DFT results

crystal & symmetry & case & theory & remark & E_vac − E_VBM [eV] & measured \\
\hline
(001)-oriented LiBa2I5 surface & I4/mcm & - & r2SCAN+rVV10 & - & 5.26 & - \\
antiperovskite Ca3PbO & Pm-3m & (110) surface & r²SCAN & - & 1.90 & - \\
(001)-oriented BaCCl surface & C2/m & - & vdW-DF-cx & - & 6.23 & - \\
(110)-oriented TiNH surface & F-43m & - & r2SCAN+rVV10 & - & 4.61 & - \\
(10-1)-oriented Bi2InS4Cl surface & C2/m & - & vdW-DF3-opt2 & - & 6.71 & - \\
(0001)-oriented KLaBe3O5 surface & P321 & - & r2SCAN+rVV10 & - & 3.79 & - \\
(010)-oriented In3SnCl5 surface & Pc & - & r2SCAN+rVV10 & - & 5.38 & - \\
CaAgSb & P4/nmm & (001) surface & r2SCAN+rVV10 & - & 2.54 & - \\
(01-11)-oriented BaMg2P2 surface & P-3m1 & - & r2SCAN+rVV10 & - & 3.79 & - \\
(110)-oriented monoclinic lanthanum borate surface & - & - & r2SCAN+rVV10 & - & 6.13 & - \\
(111)-oriented BaPdH surface & Cmcm & - & r²SCAN & - & 3.32 & - \\
(100)-oriented LiZnVS4 surface & I-4 & - & r2SCAN+rVV10 & - & 6.53 & - \\
(0001)-oriented Ba3Al2Si2H4 surface & R-3m & - & r2SCAN+rVV10 & - & 3.71 & - \\
TmCuS2 & P2/m & (11-1) surface & r²SCAN & 4f levels left out & 4.79 & - \\
(101)-oriented germanium difluoride surface & P2_12_12_1 & - & r2SCAN+rVV10 & - & 6.86 & - \\
(001)-oriented YSeCl surface & Pmmn & - & r2SCAN+rVV10 & - & 6.59 & - \\
(0001)-oriented BaMg2I6 surface & P-31m & - & r2SCAN+rVV10 & - & 6.85 & - \\
BaHo2PdO5 & P4/mbm & (101) surface & r²SCAN & 4f levels left out & 4.28 & - \\
(20-1)-oriented RaBeSe2 surface & C2/m & - & r2SCAN+rVV10 & - & 4.07 & - \\
(001)-oriented RbMgP surface & P4/nmm & - & r2SCAN+rVV10 & - & 1.74 & - \\
(0001)-oriented RbNa3Th2P4 surface & P-3m1 & - & r2SCAN+rVV10 & - & 1.82 & - \\
(0001)-oriented beta-gallium selenide surface & P6_3/mmc & - & r2SCAN+rVV10 & - & 5.73 & GaSe (phase not stated): ionisation energy 5.4 eV \\
(100)-oriented monoclinic GaAlO3 surface & - & - & r²SCAN & - & 7.10 & - \\
(111)-oriented KH4F5 surface & P4/nbm & - & r2SCAN+rVV10 & - & 9.69 & - \\